{"formula": "La4PtNiPd2", "sg": "Pmm2", "xc": "r²SCAN", "mean distance from Ni to its 9 nearest neighbours [Å]": 3.022}